Simulation summary

| Formula | Symmetry | Case | Theory | Remark | Result |
|---|---|---|---|---|---|
| Al(C2H5)Cl adsorbed on IrAl(110) exposing both Al and Ir atoms | - | - | r²SCAN+rVV10//rev-vdW-DF2 | the same calculation in rev-vdW-DF2 missed its lab check | formation energy (against Al(s), CH4(g), HCl(g) and H2(g)) -1.76 eV |
| methylated amorphous SiO2 (a model of SiOCH), with 2.8 Si-CH3 and 1.4 OH per nm² | - | reaction [C5H15N2Si]* + Ru(tmm)(CO)3 → [C5H15N2Si]Ru(tmm)(CO)2* + CO (Ru(tmm)(CO)3 = tricarbonyl(trimethylenemethane)ruthenium) at a full inhibitor layer of tris(dimethylamino)(methyl)silane (bound by SiMe(NMe2)3 + H* → SiC5H15N2* + C2H7N; 0.7 per nm²), 1.45 nm² cell | ωB97M-V//r²SCAN+rVV10 | not checked against measurements; one patch of a glass that a learned potential made; the slab may have a lower form | reaction energy (from the separated reactants to the adsorbed products) 0.21 eV; reaction energy (from the separated reactants to the separated products) 0.45 eV |
| bare Ru(0001) | - | reaction MoCl4* → MoCl3* + Cl* (further dissociation; following MoCl5 → MoCl4* + Cl*; the grafted Mo is bonded to one Ru of the surface), 1.01 nm² cell | rev-vdW-DF2//r²SCAN+rVV10 | not checked against measurements | reaction energy (to the product, at the best site found) 0.11 eV |
| Zr–O bond cleavage in ZrF3-OZr(OH)3 (a cluster model of ZrO2) by H3PO4 in aqueous solution | - | explicit solvation by 3 further H2O, 1 mol dm⁻³ etchant, mechanism in which the metal first coordinates the new ligand | PBE0-D3(BJ)/SMD//B3LYP-D4 | this method missed its lab check; the change with temperature is unreliable; the metal has fewer neighbors than in many solids, so may react far more easily than its film; the metal may hold too few waters; ωB97M-V's barriers on metals are below measured ones; forms with a further bridge, which can be much lower, were left out | log10 of the Eyring rate per bond in s⁻¹ (80 °C, 1 mol/L of etchant) 4.8; log10 of the Eyring rate per bond in s⁻¹ (160 °C, 1 mol/L of etchant) 6.4 |
| CoN | F-43m | - | r²SCAN+rVV10//rev-vdW-DF2 | not checked against measurements; has imaginary modes | formation energy 0.07 eV per atom |
| a regular Si-Si bond near the interface of SiO2 on Si(001) | - | 0.2 Å into the amorphous SiO2 from interface 2, total charge 0, reaction: Si-Si + HF → Si-F + H-Si | HSE06 | one path at one site in one model; more than one step, with one saddle converged; not checked against measurements | energy of the transition state relative to the neutral site alone and HF in the gas 2.21 eV |
| carborundum | F-43m | Si-site Sb at the (111) ISF, net charge +1 e | HSE06 on r²SCAN geometries (VASP) | not checked against measurements; uncertain by about 0.01 eV from the potential step across the fault | segregation energy (on the site nearest the fault plane, negative if bound, from the side of the polar fault on which the guest's energy is lower) 0.103 eV; segregation energy (on the lowest site near the fault, negative if bound, from the side of the polar fault on which the guest's energy is lower) 0.024 eV |
| CaHfO3 perovskite | - | film orientation: (001), biaxial strain: +1%, space group: P21/m, axes: pseudocubic with a ≤ b, single domain, fixed strain, 0 K | PBEsol | not checked against measurements | permittivity between fields of ±1 MV/cm (normal to the film) 24.5; polarization induced by 1 MV/cm (normal to the film) 2.08 μC/cm²; energy density stored at 1 MV/cm (normal to the film) 1.04 J/cm³ |
| bare Mo(110) | - | bis(ethylcyclopentadienyl)ruthenium adsorbed on a full inhibitor layer of butanethiol (bound by BuSH → C4H9S* + ½ H2; 5.9 per nm²), 1.54 nm² cell | optB88-vdW//r²SCAN+rVV10 | not checked against measurements | molecular adsorption energy (negative if bound) -0.66 eV |
| reaction Ti(NH3)(Cp)* → Ti(Cp)* + NH3* on N/Ti-terminated TiN(100) | - | - | optB88-vdW//rev-vdW-DF2 | this method puts whole depositions too far uphill | reaction energy (each species adsorbed separately) 0.20 eV |
| an isolated pair of neutral C and Rb atoms | - | lowest electronic state found, positive if the Rb end is positive | scalar-relativistic r²SCAN | - | dipole moment (0.9 Å apart) 2.46 D; dipole moment (1 Å apart) 3.34 D; dipole moment (1.1 Å apart) 4.15 D; dipole moment (1.2 Å apart) 4.81 D; dipole moment (1.3 Å apart) 5.27 D; dipole moment (1.4 Å apart) 5.57 D |
| the gas-phase dissociative electron attachment e⁻ + PH2(NEt2) → PH2 + NEt2⁻ | - | - | PBE0-D3(BJ)//ωB97X-D3(BJ) | not checked against measurements | thermochemical threshold energy at 0 K 2.03 eV |
| amorphous organosilicate dielectric (SiCOH) with a CH2 bridge fraction of 0.25 (model composition Si32C16O48H32) | - | one CO2 molecule, diffusion bottleneck in a single cell, Si8O8 ring, centred 2.13 Å from the closest atom of the pristine glass, closest contact O···H at 2.10 Å | r²SCAN+rVV10 | the glass is a bond-switching model | length of the hop over the barrier 3.5 Å; largest net move of an atom of the glass in the hop over the barrier 0.6 Å; barrier of that single hop from its shallower side (at coarser settings) 0.20 eV; barrier of that single hop from its deeper side (at coarser settings) 0.48 eV |
| rutile SnO2 | P42/mnm | Au on Sn's site, charge +1, no free-carrier scattering, 1e20 defects/cm³ | HSE06 (partly with r²SCAN force constants) + T-matrix and Boltzmann transport | the same calculation in r2SCAN missed its lab check on dopants that give free carriers; the defect's scattering is probably a little low | mean phonon-defect scattering rate from the force-constant change alone (1.5 THz) 0.42 ns⁻¹; mean phonon-defect scattering rate from the force-constant change alone (2 THz) 1.5 ns⁻¹; mean phonon-defect scattering rate from the force-constant change alone (3 THz) 14 ns⁻¹; mean phonon-defect scattering rate from the force-constant change alone (4 THz) 42 ns⁻¹; mean phonon-defect scattering rate from the force-constant change alone (6 THz) 47 ns⁻¹; mean phonon-defect scattering rate from the force-constant change alone (8 THz) 71 ns⁻¹ |
| Si2Cl6* → SiCl2SiCl3* + Cl* on the Si-terminated NiSi2(111) surface | - | - | optB88-vdW//rev-vdW-DF2 | not checked against measurements | reaction energy (each species adsorbed separately) -1.06 eV |
| polar orthorhombic (Pca21) ZrO2 with Ge on 3.12% of the cation sites | - | stress-free, one quasi-random Zr31GeO64 cell | LDA | not checked against measurements | lattice constant a 5.219 Å; lattice constant b 5.007 Å; lattice constant c 5.026 Å |
| aqueous transformation of the reactants HCl and Y(OH)2(OYCl2(H2O))(H2O) into the products YCl3(H2O) and Y(OH)3(H2O) | - | un-ionized molecules at 1 M in pure water, without explicit solvation | ωB97M-V/C-PCM//B3LYP-D4 | checked against only a few measurements | Gibbs energy of reaction at 25 °C -8.9 kJ/mol |
| Ca adatom on free-standing graphene with a divacancy having 4 edge C atoms substituted by O | - | - | r²SCAN+rVV10 | not checked against measurements | barrier to pass through the sheet from where it lands 1.76 eV |
| aniline/Cu(100) (clean surface) | - | 0.99 intact molecules per nm² | rev-vdW-DF2 | - | shortest bond from adsorbate N to surface Cu 2.21 Å |
| amorphous indium gallium zinc oxide with an atomic ratio of In:Ga:Zn = 3:1:2 | - | In atom (bonded to 5 O; to 6 O without the defect; 2.54 Å from the defect) at an O vacancy holding one H (charge +1; as H on metal; the missing O was bonded to 4 In; nearest metals In at 2.1 Å, In at 2.3 Å, In at 2.3 Å, In at 2.5 Å and Ga at 3.5 Å) | LAK on r²SCAN geometries | such values missed their lab check, which had only other elements; a learned potential made the glass | quadrupole coupling C_Q of ¹¹⁵In 233 MHz |
| c-elemental silicon | - | complex of a native Si interstitial and substitutional In (Si_i–In_Si), charge 0, spin 1/2, about Cs symmetry, nucleus: Si with 4 Si at 2.35 to 2.37 Å, 2.8 Å from the atom with the most spin | PBEsol on HSE06 geometries | probably depends on the cell's size; the isotropic part lacks core polarization | isotropic ²⁹Si hyperfine coupling a -78.9 MHz; axial ²⁹Si hyperfine coupling b (A∥ = a + 2b) -0.01 MHz |
| gas-phase reaction [Ba(NEt2)2]2 → 2 Ba(NEt2)2 | - | - | a collision-limit estimate on r²SCAN-D4//PBE0-D3(BJ) | not checked against measurements | log10 of an upper bound on the high-pressure rate constant in s⁻¹ (200 °C) 1.4; log10 of an upper bound on the high-pressure rate constant in s⁻¹ (300 °C) 4.9; log10 of an upper bound on the high-pressure rate constant in s⁻¹ (400 °C) 7.4 |
| amorphous Al2O3 bearing 7.2 OH groups per square nanometer | - | surface Al atom (bonded to 4 O, and to O of the adsorbate; 1.7 Å below the adsorbate-free surface's top heavy atom) beside reacted HCOOH (split into CHO2 (on Al) and H (on O)), surface coverage 0.90 nm⁻² | HSE06 ΔSCF on r²SCAN+rVV10 geometries | one small patch, and a learned potential made the glass; the surface is metastable, as it has a lower form; other products may be lower | core-level Al 2p3/2 binding-energy shift (relative to the substrate's own line) 0.60 eV |
| gaseous BiI2 | - | name: bismuth diiodide | binary-encounter-Bethe (BEB) theory on Hartree-Fock orbitals with an ωB97M-V threshold | not checked against measurements | peak total electron-impact ionization cross section 15.6 Å²; electron energy at the peak of the ionization cross section 51 eV |